{"compound": "amorphous SiO2 with 4.1 F per nm²", "system": "N atom (bonded to 2 C, and to Si of the surface) of intact adsorbed 1,2,4-triazole, coverage 0.69 per nm²", "method": "r2SCAN ΔSCF on r2SCAN+rVV10 geometries", "remark": "not checked against measurements; one small patch, and a learned potential made the glass; the surface is metastable, as it has a lower form", "core-level N 1s binding-energy shift (relative to N bonded to 2 C in gaseous triazole) [eV]": 1.47, "initial-state part of the N 1s shift (relative to N bonded to 2 C in gaseous triazole) [eV]": 2.46, "final-state (screening) part of the N 1s shift (relative to N bonded to 2 C in gaseous triazole) [eV]": -0.99}